DFT results

## CrSiS₃ (space group #162)
r²SCAN+rVV10 results
Λ at κ_cum/κL = 0.5 (r2SCAN phonon BTE, 300 K): 132.2 nm
τ_4ph⁻¹/τ_tot⁻¹ for heat-carrying modes (r2SCAN-BTE, T = 300 K): 4.2 %

## orthorhombic gadolinium orthoaluminate
r2SCAN results
Λ at κ_cum/κL = 0.5 (r2SCAN phonon BTE, 300 K): 82.9 nm
τ_4ph⁻¹/τ_tot⁻¹ for heat-carrying modes (r2SCAN-BTE, T = 300 K): 4.7 %
ratio of lattice thermal conductivity to coefficient of linear thermal expansion at 300 K (r2SCAN): 1.46 MW/m

## Mg3VS4 (space group P63/mmc)
r²SCAN+rVV10 results
Λ at κ_cum/κL = 0.5 (r2SCAN phonon BTE, 300 K): 16.7 nm
τ_4ph⁻¹/τ_tot⁻¹ for heat-carrying modes (r2SCAN-BTE, T = 300 K): 16.0 %

## Al₄AgK₃O₈ (space group #14)
r²SCAN+rVV10 results
Λ at κ_cum/κL = 0.5 (r2SCAN phonon BTE, 300 K): 1.8 nm
τ_4ph⁻¹/τ_tot⁻¹ for heat-carrying modes (r2SCAN-BTE, T = 300 K): 13.8 %